Task: estimate the rev-vdW-DF2//r2SCAN+rVV10 result for the reaction MoCl5 → MoCl5* (between the inhibitors) at a full inhibitor layer of butanal (bound by butanal → C4H7O* + ½ H2; 5.9 per nm²) on bare Mo(110) (1.54 nm² cell) (remark: not checked against measurements; the inhibitors move aside, over an unknown barrier).
Answer: ΔE_r for forming the adsorbed products from the non-interacting reactants -1.34 eV

Task: estimate the r2SCAN+rVV10//rev-vdW-DF2 result for N-N bond scission in adsorbed N2 to give 2 N* on Ru(0001) precovered by 11.8 F nm⁻² (1.02 nm² cell) (remark: not checked against measurements).
Answer: reaction energy E_rxn, non-interacting separate adsorbates 0.24 eV

Q: What does rev-vdW-DF2 give for the elementary step TaI5(ads) + Si(ads) → TaI4(ads) + SiI(ads) on the Si-terminated (10-12) surface of TaSi2 (remark: this method puts whole depositions too far uphill)?
A: The reaction energy E_rxn, non-interacting separate adsorbates is -1.01 eV.

Q: What does ωB97M-V//r2SCAN+rVV10 give for the reaction N-H* + Hf(OiPr)4 → N-Hf(OiPr)3* + iPrOH (Hf(OiPr)4 = tetraisopropoxohafnium) at a full inhibitor layer of acetylacetone (enol) (bound by Hacac + NH2* → C5H7O2* + NH3; 3.4 per nm²), less one molecule per cell, on NH2/NH-terminated amorphous Si3N4 (4.3 NH2/nm², 4.3 NH/nm²) (1.16 nm² cell) (remark: not checked against measurements; its edge-sharing tetrahedra may be unusually reactive; one patch of a glass that a learned potential made; the slab has a lower form)?
A: The ΔE_r for non-interacting reactants going to non-interacting products is 0.66 eV.

Task: estimate the ωB97M-V//r2SCAN+rVV10 result for the reaction O-GaMe2* + O → O-GaMe(CH2)* + OH (hydrogen abstraction by a radical; following O-H* + GaMe3 → O-GaMe2* + CH4; the grafted Ga is bonded to one O and one OH of the surface) on β-phase Ga2O3(010) surface after hydroxylation, with areal densities of 5.8 nm⁻² for terminal OH and 5.8 nm⁻² for bridging OH (1.37 nm² cell) (remark: not checked against measurements; its electronic state is in doubt).
Answer: product-complex energy relative to the separated reactants (products adsorbed, not yet desorbed) -0.55 eV and energy needed to release the adsorbed product into the gas phase 0.43 eV

Task: estimate the HSE06-D3(BJ)//r2SCAN+rVV10 result for the reaction H(g) + H* → H2(g) (abstraction by a radical) at a surface Si atom on Si(001)-2x1:H containing one Ge atom in the subsurface position right below the reaction site (2.36 nm² cell) (remark: not checked against measurements).
Answer: energy change on going from the separated reactants to the separated products -1.08 eV, product-complex energy relative to the separated reactants (products adsorbed, not yet desorbed) -1.13 eV and energy needed to release the adsorbed product into the gas phase 0.05 eV

Task: estimate the optB88-vdW//rev-vdW-DF2 result for the reaction CHNH2* → CNH2* + H* on Ru/Si-terminated CsCl-type RuSi(110) (remark: not checked against measurements).
Answer: reaction energy E_rxn, non-interacting separate adsorbates 0.15 eV

Task: estimate the rev-vdW-DF2//r2SCAN+rVV10 result for the etch step *RhCl2 + *Cl → RhCl3(g) (the Rh is an adatom, and takes Cl from the terrace) on Rh(111) with 1.0 Cl per nm² on its terrace (0.99 nm² cell) (remark: not checked against measurements; its electronic state is in doubt; r2SCAN+rVV10's magnetism here may be an artefact).
Answer: ΔE_rxn (to adsorbed products) 0.32 eV and energy of reaction forming the adsorbed product, lowest-energy structure found 0.25 eV

Task: estimate the r2SCAN+rVV10 result for the reaction O-H* + Mo(PhEt)2 → O-Mo(PhEt)(PhEt·H)* (Mo(PhEt)2 = bis(ethylbenzene)molybdenum) on amorphous Ta2O5 surface with an OH density of 4.7 nm⁻² (1.27 nm² cell) (remark: not checked against measurements; one patch of a glass that a learned potential made; the path runs on past a lower product; the slab has a lower form).
Answer: ΔE_r for forming the adsorbed products from the non-interacting reactants -0.87 eV

Q: What does r2SCAN+rVV10//rev-vdW-DF2 give for the dissociation of adsorbed C2H5 to adsorbed CH3CH and H on Sc/Si-terminated ScSi(010) (unit cell with c < a < b) (remark: not checked against measurements)?
A: The reaction energy E_rxn, non-interacting separate adsorbates is 0.98 eV.

Task: estimate the RPBE//rev-vdW-DF2 result for the hydrogenation of hfac* by H2O* to hfacH* and OH* on Ir(211) (Hhfac: hexafluoroacetylacetone (enol), hfac: hexafluoroacetylacetonate) (remark: not checked against measurements).
Answer: reaction energy E_rxn, non-interacting separate adsorbates -0.11 eV

Task: estimate the rev-vdW-DF2 result for cleavage of hydrogen from surface-bound CH3CHC, with CH2CHC and H both staying adsorbed, on Mo3Si(110) terminated by silicon (remark: not checked against measurements).
Answer: reaction energy E_rxn, non-interacting separate adsorbates 0.28 eV

Task: estimate the optB88-vdW//rev-vdW-DF2 result for CCHCHCHC* dissociation to CCHCHCC* + H* on the CoAl(110) surface exposing both Al and Co (remark: not checked against measurements).
Answer: reaction energy E_rxn, non-interacting separate adsorbates 0.44 eV

Q: What does r2SCAN+rVV10 give for the reaction Ge2H6(g) → GeH3* + GeH3* (dissociative adsorption) at two neighbouring rebonded atoms at a step's foot (bare Si and bare Si) on H-covered Si(001)-(2×1) with rebonded SB step edges, apart from the reacting sites (4.73 nm² cell) (remark: not checked against measurements; other bonds change too; the product isn't quite the equation's)?
A: The reaction energy from separated reactants to product is -1.36 eV.

Task: estimate the rev-vdW-DF2 result for the reaction WHCp2* → WCp2* + H* on W(110) (remark: this method puts whole depositions too far uphill).
Answer: reaction energy E_rxn, non-interacting separate adsorbates -0.19 eV

Q: What does rev-vdW-DF2 give for Cl transfer to the surface (SiCl4* → SiCl3* + Cl*) on the Si-terminated C54-TiSi2(111) slab with a preadsorbed Si adlayer of 8.8 atoms nm⁻² (1.36 nm² cell) (remark: not checked against measurements)?
A: The reaction energy E_rxn, non-interacting separate adsorbates is -0.62 eV.